Computed values

DFT-r2SCAN predicts that a neutral In vacancy in InGaAl2N4 (P-42m) (32-atom cell) has an average outward movement of the atoms coordinating the defect site of 0.038 Å and a largest displacement of a host atom of 0.048 Å. rev-vdW-DF2 gives a neutral sulfur-site vacancy (VS) (site 4 of 4) in GeSb2S4 (R3m) (28-site supercell) an average outward movement of the atoms coordinating the defect site of -0.112 Å and a largest displacement of a host atom of 0.141 Å. DFT-PBEsol predicts that a neutral magnesium-site vacancy (VMg) in chalcopyrite magnesium silicon nitride (32-site supercell) has an average outward movement of the atoms coordinating the defect site of 0.164 Å and a largest displacement of a host atom of 0.164 Å. DFT-PBEsol gives a neutral carbon-site vacancy (VC) (next to 6 Ta) in ZrTa3C4 (Pm-3m) (32-site supercell) an average outward movement of the atoms coordinating the defect site of 0.128 Å and a largest displacement of a host atom of 0.128 Å. DFT-PBEsol gives a neutral Zr vacancy in ZrNb2CN2 (I4/mmm) (30-atom cell) an average outward movement of the atoms coordinating the defect site of -0.012 Å and a largest displacement of a host atom of 0.085 Å. DFT-PBE predicts that a neutral silicon-site vacancy (VSi) in MnP-type platinum silicide (32-site supercell) has an average outward movement of the atoms coordinating the defect site of -0.002 Å and a largest displacement of a host atom of 0.160 Å. DFT-PBEsol gives a neutral Ba vacancy in BaTiO3 (Pm) (30-atom cell) an average outward movement of the atoms coordinating the defect site of 0.040 Å and a largest displacement of a host atom of 0.097 Å. DFT-PBEsol predicts that a neutral zinc antisite on the tin site (ZnSn) in kesterite CZTS (32-site supercell) has an average outward movement of the atoms coordinating the defect site of -0.109 Å and a largest displacement of a host atom of 0.112 Å. DFT-PBE predicts that a neutral oxygen-site vacancy (VO) in InAlO3 (R3c) (40-site supercell) has an average outward movement of the atoms coordinating the defect site of -0.023 Å and a largest displacement of a host atom of 0.428 Å. PBE+D3(BJ) predicts that a neutral tellurium antisite on the selenium site (TeSe) (site 2 of 6) in TeSe5 (P1) (36-site supercell) has an average outward movement of the atoms coordinating the defect site of 0.106 Å and a largest displacement of a host atom of 0.118 Å. PBE+D3(BJ) predicts that a neutral Sb-on-Se antisite (6-fold site) in rhombohedral Sb2Se3 (R-3m) (35-atom cell) has an average outward movement of the atoms coordinating the defect site of 0.022 Å and a largest displacement of a host atom of 0.132 Å. DFT-PBEsol gives a neutral germanium antisite on the palladium site (GePd) in Pt3PdGe2Si2 (Pm) (32-site supercell) an average outward movement of the atoms coordinating the defect site of 0.044 Å and a largest displacement of a host atom of 0.165 Å. DFT-r2SCAN predicts that a neutral hafnium antisite on the titanium site (HfTi) in ordered Hf0.5Ti0.5MoSi2 (Pm) (32-site supercell) has an average outward movement of the atoms coordinating the defect site of 0.070 Å. DFT-PBE gives a neutral germanium-site vacancy (VGe) (site 8 of 8) in Ge2Si (P3m1) (36-site supercell) an average outward movement of the atoms coordinating the defect site of -0.431 Å and a largest displacement of a host atom of 0.434 Å. DFT-r2SCAN gives a neutral Zr vacancy in tetragonal ZrOS (P4/nmm) (24-atom cell) an average outward movement of the atoms coordinating the defect site of 0.177 Å and a largest displacement of a host atom of 0.177 Å. r2SCAN+D3(BJ) predicts that a neutral Se-on-Mo antisite (site 4 of 4) in Mo4Se5S3 (P1) (24-atom cell) has an average outward movement of the atoms coordinating the defect site of 0.100 Å and a largest displacement of a host atom of 0.242 Å.